With DD-r2SCAN, we obtain for a vacancy of Si next to interstitial Cl in diamond cubic Si (space group Fd-3m) (net spin 1 μB at charge +2 and 0 μB at charge +1) (remark: may be a broken-symmetry spin state) a mass-weighted displacement ΔQ between the charge states (+2/+1) of 1.45 amu^½ Å and a largest displacement of an atom between the charge states (+2/+1) of 0.19 Å.
With r2SCAN on r2SCAN+rVV10 geometries, we obtain for a surface Ga atom (bonded to 3 O, and to O of the adsorbate; 1.0 Å below the adsorbate-free surface's top heavy atom) beside adsorbed atomic O on InGaZnO4 (amorphous, 6.9 surface OH per nm²) (coverage 0.86 per nm²) (remark: one small patch, and a learned potential made the glass; the surface is metastable, as it has a lower form; a bond of the surface opens) a Bader charge of Ga (ground state) of 1.88 e and a Bader charge of Ga (with the core hole, counting its charge) of 2.27 e.
With transition-state theory on rev-vdW-DF2//r2SCAN+rVV10, we obtain for MoO2Cl2 adsorbed on a full inhibitor layer of acetylacetone (enol) (bound by Hacac → C5H7O2* + ½ H2; 3.3 per nm²) on clean Mo(110) (1.54 nm² cell) (remark: not checked against measurements; the adsorbed precursor is ionized, so this holds only at about one per cell; with estimated vibrations) a Arrhenius activation energy of molecular desorption (400 °C) of 0.52 eV, a log10 of the rate constant of molecular desorption in s⁻¹ (250 °C) of 11.4 and a log10 of the rate constant of molecular desorption in s⁻¹ (400 °C) of 12.6.
With rev-vdW-DF2, we obtain for the reaction of adsorbed RhF6 with adsorbed AlH2 to form adsorbed RhF5 and AlH2F on Rh(111) (remark: this method puts whole depositions too far uphill; a bond is so stretched that an adsorbate may be little more than its pieces) a reaction energy (each species adsorbed separately) of -3.43 eV.
With B2GP-PLYP-D3(BJ)//ωB97X-D3(BJ), we obtain for gaseous ZnMe(NHtBu) (name: (tert-butylamido)(methyl)zinc) (remark: not checked against measurements; the ion is at best metastable) an adiabatic electron affinity of -0.38 eV and an anion vertical detachment energy of 0.28 eV.
Calculations on vacancy-compensated Gd-doped Pca2₁ ZrO2, Gd on 6.25% of cation sites and vacancies on 1.56% of O sites (clamped to the polar phase's (111) plane at +1% biaxial strain, in its own lowest orientation, one quasi-random Zr30Gd2O63 cell) with r2SCAN+rVV10 yield a mean Bader charge of Gd of 2.22 e, a mean Bader charge of Zr of 2.69 e and a mean Bader charge of O of -1.35 e.
With HSE06 on r2SCAN geometries, we obtain for an In atom (neighbours O at 2.08, 2.14, 2.21, 2.23, 2.26 and 2.35 Å; nearest metal Zn at 3.11 Å; 5.01 Å from the defect) at an O vacancy holding one H (charge 0; as H on metal; the missing O was bonded to 4 In; nearest metals In at 2.1 Å, In at 2.1 Å, In at 2.6 Å, In at 2.6 Å and In at 2.9 Å) in amorphous In-Ga-Zn oxide (In:Ga:Zn = 3:1:1) (remark: not checked against measurements; a learned potential made the glass; it may ionize in a larger cell; this method's Ga and In couplings were 30 to 70% too small in two measured radicals; the isotropic part lacks core polarization; this form is never the stable one in HSE06) an isotropic ¹¹⁵In hyperfine coupling of 137 MHz, a principal ¹¹⁵In hyperfine value (smallest in size) of 135 MHz, a principal ¹¹⁵In hyperfine value (middle in size) of 135 MHz and a principal ¹¹⁵In hyperfine value (largest in size) of 142 MHz.
With DFT-r2SCAN, we obtain for an O atom (bonded to 1 In and 2 Ga at 1.82 to 2.27 Å) in amorphous In-Ga oxide (In:Ga = 1:1) (defect-free, quenched sample 4) (remark: such values missed their lab check; a learned potential made the glass) a quadrupole coupling C_Q of ¹⁷O of 5.28 MHz and a field-gradient asymmetry η of 0.75.
Calculations on Na at an interstitial site (Na_i) in alpha-quartz silicon dioxide (space group P3221) (net spin 1 μB at charge 0 and 0 μB at charge -1, in a metastable form at charge 0) with DD-r2SCAN (remark: one charge is never the lowest (negative U); such barriers missed their lab check, and real ones can be far lower) yield a classical capture barrier from the configuration-coordinate curves (electron capture at charge 0) of 0.16 eV, a Marcus capture barrier (electron capture at charge 0) of 0.02 eV and a Marcus capture barrier (hole capture at charge -1) of 1.99 eV.
With PBEsol ΔSCF on r2SCAN+rVV10 geometries, we obtain for a surface Ni atom (bonded to 4 Si, and to Br of the adsorbate; 0.2 Å above the adsorbate-free surface's top heavy atom) beside intact adsorbed HBr on bare NiSi(010), in the setting Pnma, whose b is the shortest axis (coverage 0.89 per nm²) (remark: its lab check passed, but had no case like this; the thin slab distorts; the surface is metastable, as it has a lower form; its calibration, in a metal, may not carry over; at best metastable, as a reacted form is lower) a core-level Ni 2p3/2 binding energy (from the Fermi level, calibrated to one measured line) of 852.85 eV.
Calculations on the elementary step cyclo[C(C(C)(CH2))CH(O)CHC(C)CHCH]* + O* -> cyclo[C(C(C)(CH2))CH(O)CC(C)CHCH]* + OH* on the Ru(0001) surface with optB88-vdW//rev-vdW-DF2 (remark: not checked against measurements) yield a reaction energy (each species adsorbed separately) of 1.62 eV.
Calculations on an isolated pair of neutral Ti and Kr atoms (lowest electronic state found, head-on collision, by centre-of-mass energy) with scalar-relativistic PBE0 (remark: not checked against measurements) yield a distance of closest approach (at 1000 eV) of 0.553 Å and a distance of closest approach (at 3000 eV) of 0.3838 Å.